Calculated properties

compound  symmetry  system  functional  remark  result
monoclinic ordered Na$_2$CdSTe$_{0.5}$Se$_{0.5}$  Cm, No. 8  -  PBEsol+D3(BJ)  doubtful: it includes the strain energy of another functional's geometry  ΔH$_f$ -0.9 eV atom⁻¹
cubic NbPt$_3$  Pm-3m, No. 221  constrained to the NbCo$_3$ lattice  N12  -  D(E) averaged from about 0.2 eV below to about 0.2 eV above E$_F$ 0.966 states/eV per atom; mean Fermi speed 3.516 10⁵ m/s
Ga2AsSb  P3m1  -1.2% uniaxial strain along [11-20]  MACE-MPA-0 (machine-learned potential)  -  mean atomic volume 27 Å³ per atom
trigonal Pd$_3$TeS$_2$Se$_3$  P3m1, No. 156  -  r2SCAN+D3(BJ)  -  D(E) averaged from about 0.2 eV below to about 0.2 eV above E$_F$ 0.414 states/eV per atom
Ca2AuAg  P4/mmm  -  LDA  -  D(E) averaged from about 0.2 eV below to about 0.2 eV above E$_F$ 0.645 states/eV per atom; mean Fermi speed 6.573 10⁵ m/s
cubic CsKTe  F-43m, No. 216  -  mBEEF  -  mean atomic volume 54 Å³ per atom
monoclinic Cd$_7$S$_2$Se$_2$Te$_3$  C2/m, No. 12  -  GGA-PBEsol  -  ΔH$_f$ -0.4 eV atom⁻¹
tetragonal Sr$_3$Cr$_2$O$_6$  I4/mmm, No. 139  -  r²SCAN  -  largest atomic spin magnetic moment 2.420 Bohr magnetons
monoclinic Y$_6$In$_2$GaP$_3$  C2/m, No. 12  -0.5% equibiaxial strain in (010)  HSE  -  calculated VBM–CBM gap 0.0 eV
rhombohedral ordered HgS$_{0.2}$Se$_{0.8}$  R3m, No. 160  -  GGA-PBEsol  -  wavenumber of the lowest-lying optical phonon at the Brillouin zone centre (negative if imaginary) 17.07 cm⁻¹
tetragonal KNaSe  P4/nmm, No. 129  -  r²SCAN  -  low-frequency dielectric constant 8
monoclinic ordered Cs$_{0.5}$K$_{0.5}$TlO  Cm, No. 8  -  N12  -  calculated VBM–CBM gap 1.4 eV